Calculated properties

With r²SCAN, we obtain for Cs1 F6 K1 Pb1 [P3m1] ((0001) plane strained biaxially by -1%) a mean electronic relative permittivity of 2.286, a long-wavelength refractive index (mean over directions) of 1.512 and a birefringence (extraordinary less ordinary index) of -0.020. With LDA, we obtain for Li7O2I3 [I4/mmm] a mean electronic relative permittivity of 4.138 and a long-wavelength refractive index (mean over directions) of 2.034. With r²SCAN+D3(BJ)-ATM, we obtain for Ge1 Mg2 O6 Ti1 [C2/m] (lattice fixed to that of Mg2SiGeO6) a mean electronic relative permittivity of 4.357 and a long-wavelength refractive index (mean over directions) of 2.087. With GGA-PBEsol, we obtain for Al1 Ga3 S6 [P1] a mean electronic relative permittivity of 5.982 and a long-wavelength refractive index (mean over directions) of 2.446. With GGA-PBEsol, we obtain for GaAl3BP5 [R3m] (+1% biaxial strain in the (0001) plane) (remark: doubtful) a mean electronic relative permittivity of 9.527 and a long-wavelength refractive index (mean over directions) of 3.087. Calculations on Ca1 Cu2 S1 Se1 [C2/m] with GGA-PBEsol (remark: doubtful) yield a mean electronic relative permittivity of 9.437 and a long-wavelength refractive index (mean over directions) of 3.072. With r²SCAN+D3(BJ), we obtain for K1 Mg2 Na1 P2 [P4mm] a mean electronic relative permittivity of 5.678, a long-wavelength refractive index (mean over directions) of 2.383 and a birefringence (extraordinary less ordinary index) of -0.198. With AM05, we obtain for NaAg3Cl3Br [P4/mmm] a mean electronic relative permittivity of 4.732 and a long-wavelength refractive index (mean over directions) of 2.175. Calculations on Br6 K3 Lu1 [C2/m] (lattice fixed to that of K3LaBr6) with r²SCAN+D3(BJ)-ATM yield a mean electronic relative permittivity of 2.540 and a long-wavelength refractive index (mean over directions) of 1.594. Calculations on BaSrTi2N4 [I-4] with r²SCAN+D3(BJ)-ATM yield a mean electronic relative permittivity of 6.676, a long-wavelength refractive index (mean over directions) of 2.584 and a birefringence (extraordinary less ordinary index) of -0.123. Calculations on Cu1 Fr1 O2 [Cmcm] with PBEsol+U yield a mean electronic relative permittivity of 4.264 and a long-wavelength refractive index (mean over directions) of 2.065. As measured, O2 Ti1 (phase not stated) has a refractive index of 2.71 (polymorph). As measured, O2 Ti1 (rutile, P42/mnm) has an electronic permittivity of 7.37 (weighted mean over directions). Calculations on O2 Ti1 [C2/m] with r²SCAN+D3(BJ)-ATM yield a mean electronic relative permittivity of 5.619 and a long-wavelength refractive index (mean over directions) of 2.370. Calculations on Ga1 N2 Y1 [P2/m] with GGA-PBEsol (remark: doubtful) yield a mean electronic relative permittivity of 9.916 and a long-wavelength refractive index (mean over directions) of 3.149. Calculations on Mg4 O5 Sr1 [C2/m] with r²SCAN+D4 yield a mean electronic relative permittivity of 3.219 and a long-wavelength refractive index (mean over directions) of 1.794. With GAM, we obtain for Ba2 Bi1 K1 O5 [Immm] a mean electronic relative permittivity of 4.106 and a long-wavelength refractive index (mean over directions) of 2.026. With r²SCAN, we obtain for O4 Sc2 Sr1 [Fd-3m] a mean electronic relative permittivity of 3.828, a long-wavelength refractive index (mean over directions) of 1.956 and a birefringence (extraordinary less ordinary index) of 0.000. Calculations on Bi3 O2 Sb1 Te4 [Cm] with r²SCAN+D3(BJ)-ATM (remark: doubtful) yield a mean electronic relative permittivity of 15.56 and a long-wavelength refractive index (mean over directions) of 3.945. With GGA-PBEsol, we obtain for C6 Hf1 Sn2 Ti3 [P3m1] (remark: doubtful) a mean electronic relative permittivity of 14.84, a mean lattice thermal conductivity at 300 K of 40.80 W/(m K), a lattice thermal conductivity across the c axis at 300 K of 54.70 W/(m K), a lattice thermal conductivity along the c axis at 300 K of 12.98 W/(m K), a mean lattice thermal conductivity at 300 K with a single isotope of each element of 47.46 W/(m K) and a long-wavelength refractive index (mean over directions) of 3.853. With r²SCAN, we obtain for Ca2CdZn3Te6 [P3m1] a mean electronic relative permittivity of 6.356 and a long-wavelength refractive index (mean over directions) of 2.521. With HLE16, we obtain for K4 S1 Se3 [P3m1] a mean electronic relative permittivity of 2.749 and a long-wavelength refractive index (mean over directions) of 1.658. With r²SCAN, we obtain for S1 Sc2 Se2 [Immm] a mean electronic relative permittivity of 8.364 and a long-wavelength refractive index (mean over directions) of 2.892. With GGA-PBEsol, we obtain for CdBeSSe [Pmn21] a mean electronic relative permittivity of 6.326 and a long-wavelength refractive index (mean over directions) of 2.515. With GGA-PBEsol, we obtain for Ag1 Cd2 Ga1 S2 Se2 [Fmm2] (remark: doubtful) a mean electronic relative permittivity of 7.913 and a long-wavelength refractive index (mean over directions) of 2.813. Experiment gives unstrained ZnSe (F-43m) an electronic permittivity of 6.1 (300 K). Experiment gives unstrained ZnSe (cubic, F-43m) a refractive index of 2.6 (single crystal, at 633 nm). Calculations on cubic ZnSe (-1.5% [001] uniaxial strain) with LDA (remark: doubtful) yield a mean electronic relative permittivity of 7.483 and a long-wavelength refractive index (mean over directions) of 2.735. With GGA-PBEsol, we obtain for K1 Li1 Te2 Zn1 [P3m1] (remark: doubtful) a mean electronic relative permittivity of 6.473 and a long-wavelength refractive index (mean over directions) of 2.544. Calculations on Cd1 Ge1 Se4 Zn1 [I-4] (ε = +2.4% along [100], all other strain components zero) with GGA-PBEsol (remark: doubtful) yield a mean electronic relative permittivity of 8.591 and a long-wavelength refractive index (mean over directions) of 2.931. Calculations on RbNaCa2AsSb [P4mm] with GGA-PBEsol (remark: doubtful) yield a mean electronic relative permittivity of 6.994 and a long-wavelength refractive index (mean over directions) of 2.645. Calculations on In1 Na1 Se2 [P-3m1] ((0001) plane strained biaxially by -3%) with GGA-PBEsol (remark: doubtful) yield a mean electronic relative permittivity of 7.665 and a long-wavelength refractive index (mean over directions) of 2.769. Calculations on Ag1 S2 [Cc] with r²SCAN yield a mean electronic relative permittivity of 6.827 and a long-wavelength refractive index (mean over directions) of 2.613. As measured, O3 Sr1 Ti1 (Pm-3m) has an electronic permittivity of 6.2 (from n squared) and a refractive index of 2.409 (single crystal, at 589 nm, Verneuil boule). With HLE16, we obtain for O3 Sr1 Ti1 [P2_1/m] a mean electronic relative permittivity of 3.225 and a long-wavelength refractive index (mean over directions) of 1.796. Calculations on Be2 S1 Te3 Zn2 [P-4m2] with GGA-PBEsol (remark: doubtful) yield a mean electronic relative permittivity of 7.997 and a long-wavelength refractive index (mean over directions) of 2.828. Calculations on Ba2Ag2O3 [C2/m] with GGA-PBEsol yield a mean electronic relative permittivity of 4.705 and a long-wavelength refractive index (mean over directions) of 2.169.